Simulation summary

Formula  System  Method  Remark  Result
amorphous SiO2 with 4.1 OH per nm²  reaction O-H* + Hf(NEtMe)4 → O-Hf(NEtMe)3* + HNEtMe (Hf(NEtMe)4 = tetrakis(ethylmethylamido)hafnium) at a full inhibitor layer of butylphosphonic acid (bound by BuPO3H2 + OH* → PC4H10O3* + H2O; 3.4 per nm²), less one molecule per cell,, 1.45 nm² cell  HSE06-D3(BJ)//r2SCAN+rVV10  not checked against measurements; an unconfirmed saddle; one patch of a glass that a learned potential made; the slab has a lower form  transition-state level, with the zero of energy at the separated reactants -0.75 eV; activation barrier relative to the adsorbed state 0.84 eV
bare tungsten(110)  reaction [C3H8N]* + Hf(NMe2)4 → NMe2* + [C3H8N]Hf(NMe2)3* (Hf(NMe2)4 = tetrakis(dimethylamido)hafnium) at a full inhibitor layer of trimethylamine (bound by NMe3 → C3H8N* + ½ H2; 3.4 per nm²), less one molecule per cell,, 1.48 nm² periodic slab model  r2SCAN+rVV10  not checked against measurements; an unconfirmed saddle  transition-state level, with the zero of energy at the separated reactants 1.13 eV; activation barrier relative to the adsorbed state 2.03 eV
bare Ru(0001)  reaction Ru(tmm)(CO)3 → C7H5O3Ru* + H* (by C-H scission; Ru(tmm)(CO)3 = tricarbonyl(trimethylenemethane)ruthenium) at a full inhibitor layer of methanesulfonic acid (bound by MeSO3H → CH3SO3* + ½ H2; 5.7 per nm²), less one molecule per cell,, 1.57 nm² cell  optB88-vdW//r2SCAN+rVV10  not checked against measurements; the inhibitors move aside, over an unknown barrier  transition-state level, with the zero of energy at the separated reactants 1.68 eV; activation barrier relative to the adsorbed state 2.47 eV; ETS(inhibited) − ETS(uninhibited), each at its best site 4.40 eV; ΔEr for forming the adsorbed products from the non-interacting reactants 1.22 eV
amorphous Al2O3 surface bearing 7.2 OH groups per nm²  reaction MoCl5 → MoCl4* + Cl* at a full inhibitor layer of butanoic acid (bound by nPrCOOH + OH* → C4H7O2* + H2O; 4.5 per nm²), 1.11 nm² periodic slab model  optB88-vdW//r2SCAN+rVV10  not checked against measurements; from a constrained structure, not a true saddle; one patch of a glass that a learned potential made; the slab has a lower form  transition-state level, with the zero of energy at the separated reactants 2.46 eV; activation barrier relative to the adsorbed state 3.22 eV; ETS(inhibited) − ETS(uninhibited), each at its best site 4.04 eV